GaCuGe(110) surface (F4̄3m), 10.2 Å slab; PET-MAD-S 1.6 (machine-learned potential); surface formation energy 0.85 J/m2
Ga3Al2P5 (Imm2), (010) surface, 9.6 Å film; PBEsol+D3(BJ); surface formation energy 1.13 J/m2
Al₃Ru₆NbTi₂(101̄0) surface (P3̄m1), 7.4 Å slab; r2SCAN+SOC; surface formation energy 2.88 J/m2
AgHf₆Sb₂(101̄0) surface (P6̄2m), 20.0 Å slab; HSE06 (remark: doubtful: it includes the strain energy of another functional's geometry); surface formation energy 1.77 J/m2
Fe2CoAl (F-43m), (110) surface, 9.9 Å film; HISS (remark: doubtful: it includes the strain energy of another functional's geometry); surface formation energy 1.06 J/m2
CrHf₂N₃(001) surface (Immm), 9.2 Å slab; PBEsol; surface formation energy 2.95 J/m2
Ag2TlAsS4 (I222), (001) surface, 12.1 Å film; WC (remark: doubtful: it includes the strain energy of another functional's geometry); surface formation energy 0.21 J/m2
TiSiGe(001) surface (P2/c), 4.2 Å slab; PET-MAD-S 1.6 (machine-learned potential); surface formation energy 1.82 J/m2
V₂ZrB₂(100) surface (I4/mmm), 6.8 Å slab; r2SCAN (remark: doubtful: it includes the strain energy of another functional's geometry); surface formation energy 3.19 J/m2
PdMg₃(112̄0) surface (P6₃/mmc), 4.6 Å slab; r2SCAN+SOC (remark: doubtful: it includes the strain energy of another functional's geometry); surface formation energy 0.83 J/m2
Hf2Ta3 (C2/m), (001) surface, 14.5 Å film; HSE06 (remark: doubtful: it includes the strain energy of another functional's geometry); surface formation energy 2.25 J/m2
MoVAs₄(010) surface (Cm), 4.9 Å slab; PBEsol; surface formation energy 1.68 J/m2